Computed values

compound & symmetry & case & functional & result & measured \\
\hline
Tl2CaO4 & Cmcm & - & r²SCAN & volumetric mass density 8.78 g/cc; E$_{compound}$ − E$_{competing}$ phases -1 meV atom⁻¹; E$_{coh}$ 4.01 eV/atom & - \\
RbBaBiF6 & P3 & - & r²SCAN & volumetric mass density 5.85 g/cc; E$_{compound}$ − E$_{competing}$ phases 2 meV atom⁻¹; E$_{coh}$ 4.40 eV/atom & - \\
LuOF & R-3m & - & r²SCAN & volumetric mass density 9.31 g/cc; E$_{compound}$ − E$_{competing}$ phases 14 meV atom⁻¹; E$_{coh}$ 6.77 eV/atom & - \\
ThSi2 & I41/amd & no spin & r2SCAN+rVV10 & volumetric mass density 7.83 g/cc; E$_{coh}$ 5.99 eV/atom; D(E$_{F}$) 0.679 per eV per atom & ThSi2 (α, tetragonal, I41/amd): density 7.79 g/cm³ (theoretical (X-ray) density) \\